First-principles data

COS (space group No. 160) (3 GPa) was studied in HSE06+D3, where its electron effective mass equals 1.25 m0.

Within GGA-PBEsol, Ti₃Mo (space group No. 71) is found to have a cell volume per atom of 16.1 Å^3/atom.

Ti₇Mo (space group No. 123) was studied in GGA-PBEsol, where its N(E) within ~0.2 eV of E_F equals 2.006 states/eV per atom.

Li₂Ti₇Nb₆O₃₀ (space group No. 143) was studied in GGA-PBEsol, where its cell volume per atom equals 11.8 Å^3/atom.

Bi₃SbSe₃ (space group No. 11) was studied in PET-OMAD-S (machine-learned potential), where its frequency of the lowest Γ-point optical mode (negative values denote imaginary frequencies) equals 16.53 cm-1.

Within vdW-DF-cx, In₆N₅As (space group No. 157) (remark: doubtful: it includes the strain energy of another functional's geometry) is found to have a formation enthalpy of -0.12 eV/atom.

FeRh₄ZnIn₂ (space group No. 123) was studied in MACE-MPA-0 (machine-learned potential), where its isotropic shear modulus μ (Hill approximation) equals 56.44 GPa, its Hill Young's modulus E_H equals 151.8 GPa, its elastic tensor component C11 equals 261.3 GPa, its elastic tensor component C12 equals 82.91 GPa, its elastic tensor component C13 equals 144.2 GPa and its elastic tensor component C33 equals 199.2 GPa.

Rh₄NiAg₅ (space group No. 156) was studied in PET-OMat-S (machine-learned potential), where its frequency of the lowest Γ-point optical mode (negative values denote imaginary frequencies) equals 22.13 cm-1.